Simulation summary

Ti5Si3 [P63/mcm], Cl migration by the interstitial mechanism
functional: PBEsol on rescaled r2SCAN geometries
remark: not checked against measurements
activation energy for migration along [001] neglecting zero-point energy: 2.93 eV
energy barrier for [001] diffusion with zero-point vibrational energy from r2SCAN: 2.92 eV